Computed values

## P21/c HfO2 with 6.25% of the cations replaced by La and 6.25% by Nb, stress-free, one quasi-random Hf28La2Nb2O64 cell
GGA-PBEsol results
mean static permittivity (at fixed strain): 20.3
lowest principal static permittivity (at fixed strain): 16.3
middle principal static permittivity (at fixed strain): 21.2
highest principal static permittivity (at fixed strain): 23.4